Calculated properties

| Crystal | Case | Theory | Result |
|---|---|---|---|
| gaseous La(iPrCp)3⁻ | doublet, rearranged, anion of: tris(isopropylcyclopentadienyl)lanthanum | ωB97X-D3(BJ) | shortest d(La–C) 2.826 Å |
| gaseous LaCp3(thf) | thf: tetrahydrofuran | PBE0-D3(BJ) | minimum La-C distance from the central atom to a ligand 2.816 Å; largest La-C separation between central La and a ligand C 2.874 Å; La-O bond distance, center to ligand 2.631 Å; q$_{IAO}$ of the central La 1.10 e; central-atom La charge from Bader charge analysis 1.91 e |
| gaseous LaCp2(OtBu) | - | PBE0-D3(BJ) | minimum La-C distance from the central atom to a ligand 2.816 Å; largest La-C separation between central La and a ligand C 2.836 Å; La-O bond distance, center to ligand 2.127 Å; q$_{IAO}$ of the central La 1.20 e; central-atom La charge from Bader charge analysis 1.99 e |
| gaseous LaCp2(NEt2) | - | PBE0-D3(BJ) | minimum La-C distance from the central atom to a ligand 2.817 Å; largest La-C separation between central La and a ligand C 2.842 Å; La-N bond distance, center to ligand 2.292 Å; q$_{IAO}$ of the central La 1.15 e; central-atom La charge from Bader charge analysis 1.95 e |
| gaseous LaCp3(py) | py: pyridine | PBE0-D3(BJ) | minimum La-C distance from the central atom to a ligand 2.819 Å; largest La-C separation between central La and a ligand C 2.866 Å; La-N bond distance, center to ligand 2.735 Å; q$_{IAO}$ of the central La 1.08 e; central-atom La charge from Bader charge analysis 1.90 e |
| gaseous [LaEt3]2 | - | PBE0-D3(BJ) | minimum La-C distance from the central atom to a ligand 2.495 Å; largest La-C separation between central La and a ligand C 2.731 Å; q$_{IAO}$ of the central La 1.00 e; central-atom La charge from Bader charge analysis 1.82 e; central atom–central atom distance 2.861 Å |
| gaseous [La(iPr)3]2 | - | PBE0-D3(BJ) | minimum La-C distance from the central atom to a ligand 2.456 Å; largest La-C separation between central La and a ligand C 2.734 Å; q$_{IAO}$ of the central La 0.91 e; central-atom La charge from Bader charge analysis 1.81 e; central atom–central atom distance 3.645 Å |